Calculated properties

- Ca2Pt2Ge (space group C2/c): DFT-r2SCAN Pt 5d electron count per atom (filled states) 9.2, occupied Pt 5d band centre relative to E_F -3.58 eV, Ge 4s electron count per atom (filled states) 1.6, occupied Ge 4s band centre relative to E_F -8.88 eV, Ge 4p electron count per atom (filled states) 3.4, occupied Ge 4p band centre relative to E_F -3.42 eV